Computed values

| Crystal | Space group | Case | Functional | Remark | ¹⁷O A-tensor eigenvalue of smallest magnitude [MHz] | ¹⁷O HFC principal value A_ii (second largest in magnitude) [MHz] | ¹⁷O principal hyperfine coupling constant (largest in magnitude) [MHz] | A_iso^core(¹⁷O) [MHz] |
|---|---|---|---|---|---|---|---|---|
| quartz (SiO2) | P3_221 | Cu_Si, charge -1, spin 1, about C2 symmetry, nucleus: O with 1 Si at 1.59 Å and 1 Cu at 1.82 Å, 1.82 Å from the atom with the most spin, mean of 2 alike | DFT-HSE06 | - | -12.2 | -18.4 | -67.9 | 16.5 |
| monoclinic HfO2 | P21/c | F on O's site next to N on O's site, charge +1, spin 1/2, on the O site with 3 Hf at a mean 2.08 Å and the O site with 3 Hf at a mean 2.08 Å, about C1 symmetry, nucleus: O with 3 Hf at 2.06 to 2.16 Å, 2.75 Å from the atom with the most spin | DFT-HSE06 | this charge is never the stable one | -0.16 | -0.51 | -10.8 | 2.74 |
| α-Al2O3 | R-3c | vacancy of Al, charge 0, spin 3/2, about C3 symmetry, nucleus: O with 3 Al at 1.87 to 1.94 Å, with the most spin, mean of 3 alike | DFT-HSE06 | the ground state is unsure | 24.3 | 24.4 | -97.3 | 33.9 |